Calculated properties

With DFT-r2SCAN, we obtain for BaSr5Ca2 in #55 a cell volume per atom of 54 Å^3/atom.

Calculations on C10H19N2O5P in #2 with r2SCAN+rVV10 yield a cell volume per atom of 8 Å^3/atom.

Calculations on HfTiMn2Ir2Al2 in P-4m2 with DFT-r2SCAN yield a cell volume per atom of 15 Å^3/atom.

With DFT-r2SCAN, we obtain for ScMgSn in #129 a cell volume per atom of 23 Å^3/atom.

With DFT-r2SCAN, we obtain for ZrRhZn in #189 a cell volume per atom of 17 Å^3/atom.

With DFT-r2SCAN, we obtain for DyWO4Cl in #12 a cell volume per atom of 17 Å^3/atom.

With r2SCAN+U, we obtain for KCeCdBr6 in #163 a cell volume per atom of 37 Å^3/atom.

With DFT-r2SCAN, we obtain for YZnSi in #194 a cell volume per atom of 20 Å^3/atom.